Formula; Symmetry; Case; Theory; Result
HfNb2C2; R-3m, rhombohedral; -; LAK; density of states within about 0.2 eV of the Fermi level 0.234 states/eV per atom
cubic Laves phase ZrCo2; -; uniaxially strained by +0.8% along [001]; hybrid DFT (HSE06); density of states within about 0.2 eV of the Fermi level 0.868 states/eV per atom
Ag4Cu; Immm, orthorhombic; -; DFT (PBEsol); density of states within about 0.2 eV of the Fermi level 0.254 states/eV per atom
Na2AgInSe2; P-6m2, hexagonal; constrained to the Na2AgAuSe2 lattice; hybrid DFT (HSE06); density of states within about 0.2 eV of the Fermi level 0.250 states/eV per atom
C49 TiSi2; Cmcm; +4.5% uniaxial strain along [001]; rMS-RPBEl; "density of states within about 0.2 eV of the Fermi level 0.271 states/eV per atom; energy relative to the unstrained cell 22.93 meV/atom; uniaxial stress, positive in tension 11.19 GPa"
Y6O; P-31m, trigonal; -; WC; density of states within about 0.2 eV of the Fermi level 1.473 states/eV per atom
MgTaN2; P4/mmm; -; TPSS; "density of states within about 0.2 eV of the Fermi level 0.178 states/eV per atom; mean Fermi velocity 9.491 10⁵ m/s"
MnCoS2; P-4m2, tetragonal; -; LAK; "density of states within about 0.2 eV of the Fermi level 0.493 states/eV per atom; mean Fermi velocity 2.662 10⁵ m/s"
CaGe; Cmcm, orthorhombic; biaxially strained by -3% in the (001) plane; hybrid DFT (HSE06); "density of states within about 0.2 eV of the Fermi level 0.258 states/eV per atom; mean Fermi velocity 4.458 10⁵ m/s; energy relative to the unstrained cell 16.65 meV/atom; mean in-plane stress, positive in tension -3.808 GPa"
VCr; Pm-3m, cubic; -; rSCAN; "density of states within about 0.2 eV of the Fermi level 0.966 states/eV per atom; mean Fermi velocity 4.610 10⁵ m/s"
Ba4PtPd; C2/m, monoclinic; -; optB88-vdW+U+SOC; density of states within about 0.2 eV of the Fermi level 0.469 states/eV per atom
BaSrMg; F-43m, cubic; constrained to the BaSrIn lattice; hybrid DFT (HSE06); "density of states within about 0.2 eV of the Fermi level 1.371 states/eV per atom; mean Fermi velocity 2.990 10⁵ m/s"